crystal & case & theory & remark & result \\
\hline
transition state for diffusion of N into the Si/Ti-terminated C54-TiSi2(131) surface & axes a < b < c, the most weakly bound atom of an adsorbed layer of 9.5 N atoms/nm² (7 per cell), with the others left on the surface, between its most stable site up to 2.15 Å deep and that 2.15 to 4.3 Å deep & rev-vdW-DF2 & the layer reconstructs the surface, and other reconstructions may be lower & height of N above the clean surface's top atoms -2.46 Å; distance from N to the nearest Si 1.75 Å; distance from N to the nearest Ti 1.94 Å; distance from N to the nearest other N of the layer 3.26 Å; Bader charge of N -2.07 e \\
interstitial N in the subsurface of Al/Rh-terminated RhAl(110) & energetically most favourable site up to 2.15 Å into the slab, at 1.3 N atoms per square nanometre & rev-vdW-DF2 & - & height of N above the clean surface's top atoms -0.94 Å; distance from N to the nearest Al 1.86 Å; distance from N to the nearest Rh 2.12 Å; Bader charge of N -1.60 e \\